Computed values

Crystal  Space group  Case  Theory  Remark  Result
cadmium zinc sulfide CdZn₃S₄  I-42m  (110) slab, against: water  r²SCAN+rVV10  -  semilocal ionization energy 6.31 eV; electron affinity (semilocal DFT) 4.02 eV
yttrium iron gallium carbide YFe₂GaC  Cmcm  (112) slab  r2SCAN meta-GGA  -  E_surf 1.61 J m-2
Heusler Co₂ZnGe  -  -  r2SCAN meta-GGA  -  r.m.s. velocity on the Fermi surface 5.28 10⁵ m/s; unscreened plasma frequency along a 4.64 eV; plasma energy along the b direction 4.64 eV; ħω_p,c 4.64 eV
indium gallium nitride InGaN₂  Pmc2₁  Seᵢ defect  r2SCAN meta-GGA  -  Se binding energy (one added atom) -4.13 eV; ΔV_rel(Se_i) 24.7 Å^3; change in the cell's net magnetic moment due to a single selenium interstitial 0.00 μ_B
lanthanum heptatantalate  P-6c2  -  the study of doping limits (r²SCAN, against HSE06's band edges)  -  n-type Fermi-level pinning position below the conduction band edge -0.07 eV
intermetallic YPd₃Al₂  P6₃/mmc  -  r²SCAN+rVV10, harmonic  -  r2SCAN frequency of the lowest optical mode at Γ (negative values denote imaginary frequencies) 67 cm^-1; highest Γ-point phonon frequency without LO-TO splitting (r2SCAN) 297 cm^-1; r2SCAN minimum phonon frequency ω_min over cell-doubling modes (< 0 if imaginary) 36 cm^-1; largest imaginary phonon frequency (r2SCAN, given as negative, 0 if none) 0 cm^-1; maximum phonon wavenumber at the r2SCAN level 307 cm^-1; ⟨ωph⟩ (r2SCAN) 176 cm^-1
Pt3Sn2Sb  Cmcm  neutral Sn vacancy  r2SCAN meta-GGA  -  net moment change per monovacancy (ΔM_vac) 0.00 μ_B
calcium palladium antimonide Ca₂Pd₆Sb  C2/m  (111) slab  r2SCAN meta-GGA  -  E_surf 1.14 J m-2
(001) intermetallic LiPdCd₃ surface  Cmcm  -  r2SCAN meta-GGA  -  WF 3.96 eV
BaPd2Ge  Pnma  -  r2SCAN meta-GGA  -  calculated VBM–CBM gap 0.00 eV
Ti₃GaC₂ MAX phase  -  Oᵢ defect  r2SCAN meta-GGA  -  O binding energy (one added atom) 2.93 eV; ΔV_rel(O_i) 10.5 Å^3; change in the cell's net magnetic moment due to a single oxygen interstitial 0.00 μ_B
Y₃₆W₅SeO₇₂  P-1  -  r2SCAN meta-GGA  -  magnetic moment 0.00 μ_B/atom
Hg₃TeSe₂  Cc  -  r²SCAN+rVV10  -  elongation of the equilibrium crystal shape 1.04; degree of flatness of the equilibrium particle shape 1.014; Wulff area fraction of the main facet family 29 %; average surface energy γ_avg of the Wulff particle 0.29 J m-2; formation energy of a 5 nm nanoparticle -0.129 eV per atom; sphericity Ψ of the equilibrium particle shape 0.91
(31-1) intermetallic Pd₇In₅ surface  C2/m  -  r2SCAN meta-GGA  -  E_surf 1.00 J m-2
Zr5Si4  P41212  dilute Ge solute  r2SCAN meta-GGA  -  solution energy of Ge -1.19 eV; Ge solution enthalpy at saturation -0.02 eV; ΔV_rel(Ge) 1.6 Å^3
magnesium nickel oxide MgNi₂O₃  Immm  -  r²SCAN+U  -  bulk modulus B0 197 GPa
(130) LaSi₂P₆ surface  Cmc2₁  -  r2SCAN meta-GGA  may be polar  E_surf 0.85 J m-2
zirconium palladium antimonide ZrPdSb  F-43m  -  r2SCAN meta-GGA  -  formation energy from the elements -0.72 eV per atom
nickel metasilicate  C2/c  -  r²SCAN+U  -  energy separation between the VBM and the opposite-spin valence band edge 0.00 eV
fcc Ca  Fm-3m  -  r2SCAN meta-GGA  -  formation energy from the elements 0.00 eV per atom
Fe2Rh5Si  Pbam  (041) surface  r2SCAN meta-GGA  -  E_surf 2.21 J m-2
(100) Tb(SeO₃)F surface  P2₁/m  -  HSE06, as a correction to r²SCAN  about 0.5 eV more on a face of like energy; 4f levels left out  E_vac − EC (HSE06) 2.49 eV; HSE06 ionization potential 8.11 eV
zirconium manganese germanide ZrMnGe  Pnma  (210) slab  r2SCAN meta-GGA  -  E_surf 1.64 J m-2
AsS₂  C2/m  -  rev-vdW-DF2  -  sliding energy barrier 1.52 meV/Å^2
CaAs₂O₆  P-31m  -  r²SCAN+rVV10  -  conduction-band density of states effective mass 0.48 m_0; hole DOS mass 17.35 m_0; minimum interband spacing to the next-higher band over near-edge electron states 1.61 eV; m*e along the lightest axis 0.43 m_0; m*e along the heaviest axis 0.66 m_0; energy separation between the CBM and the opposite-spin conduction band edge 0.00 eV
zirconium niobium germanide ZrNbGe  I4/mmm  -  r2SCAN meta-GGA  -  magnetic moment 0.00 μ_B/atom
(211) zinc indate surface  P4₁22  -  r2SCAN meta-GGA  may be polar  E_surf 1.37 J m-2
B20 ruthenium monosilicide  -  -  r2SCAN meta-GGA  -  electronic dielectric permittivity εel (r2SCAN meta-GGA) 34.17
InGa3As4  P-43m  (331) surface  r²SCAN+rVV10  may be polar  E_surf 0.95 J m-2
(0001) Zr₃ON surface  R-3  -  r2SCAN meta-GGA  on (0001), next to Zr  r²SCAN co-adsorption energy of adjacent H₂ fragments -2.22 eV
Sr₇GeTa₃₂O₈₈  P312  -  r²SCAN with spin-orbit coupling  -  overall single-axis fraction of the CBM spin texture (r2SCAN) 62 %; ΔE_valley (VBM, r2SCAN) 0.000 meV
(11-2) magnesium dimolybdate surface  P2₁/c  -  r2SCAN meta-GGA  -  E_surf 0.34 J m-2